First-principles data

In2SSe2 in Immm by r2SCAN -> volume 25.1 Å³ per atom